DFT results

formula	system	functional	calculated band gap Eg [eV]
beta-Fe2PO5	+1% biaxial strain in the (001) plane	PBEsol	0.00